Simulation summary

hydroxylated α-cristobalite SiO$_2$(101) (single silanols, 4.9 OH/nm²), Ru atom (in C7H5O2Ru; bonded to 7 C, and to O of the surface) of the adsorbed product of the step O-H* + RuCpEt(CO)2 → O-Ru(C5H5)(CO)2* + C2H6, coverage 0.61 per nm² / r²SCAN+rVV10 (remark: the product may have lower forms) / shortest Ru–C bond length: 1.86 angstrom / d$_{max}$(Ru–C): 2.31 angstrom / interatomic distance of the Ru-O bond (adsorbate to substrate): 2.08 angstrom / height along the surface normal, measured from the adsorbate-free slab's topmost heavy atom: 1.5 angstrom
amorphous TiO2 with 4.1 OH per nm², reaction O-[C5H13O2Si]* + HfCl4 → O-HfCl3* + [C5H13O2Si]Cl* at a full inhibitor layer of trimethoxy(propyl)silane (bound by Si(nPr)(OMe)3 + H* → SiC5H13O2* + CH4O; 2.0 per nm²), less one molecule per cell,, 1.46 nm² cell, gas at 10 Pa / transition-state theory on rev-vdW-DF2//r²SCAN+rVV10 (remark: not checked against measurements; one patch of a glass that a learned potential made; other bonds change too; the product can fall back, so it assumes a further step that takes 1 s; with estimated vibrations) / log₁₀ of the net reaction rate per surface site (s⁻¹) at 150 °C, side reactions ignored: -12.5 / log₁₀ of the net reaction rate per surface site (s⁻¹) at 250 °C, side reactions ignored: -10.2 / log₁₀ of the net reaction rate per surface site (s⁻¹) at 350 °C, side reactions ignored: -10.0
Ru(0001), with a quarter layer of O in hcp hollows (2×2), O atom (bonded to C) of intact adsorbed CO, coverage 0.99 per nm² / RPBE ΔSCF on r²SCAN+rVV10 geometries / O 1s core-electron binding energy (CEBE) from E$_F$ on a scale anchored to one measured line: 531.81 eV
cubic OsAl in #221, C substituting for Al in an off-center position / PBEsol (remark: not checked against measurements) / formation energy relative to the most stable C site in the extreme Os-rich limit, where a native defect has zero formation energy: 0.95 eV / formation energy relative to the most stable C site in the extreme Al-rich limit, where a native defect has zero formation energy: 2.03 eV / defect formation energy relative to the lowest-energy C site, with chemical potentials halfway between their extremes: 1.49 eV